DFT results

crystal; space group; functional; minimum direct energy gap less the fundamental gap with the dielectric-dependent hybrid DD-r²SCANH [eV]
Ba2ZnSe3; Pnma; DD-r2SCANH with spin-orbit coupling; 0.00